DFT results

NbS2, two-dimensional (2D) nanosheet, bilayer, 180° twist, S on top of S / PBE+D3(BJ) / cell length a: 3.305 Å / ⟨dNN⟩: 2.467 Å / separation of the outermost nuclei along the surface normal: 9.529 Å / spacing d between monolayer centers in the bilayer: 6.392 Å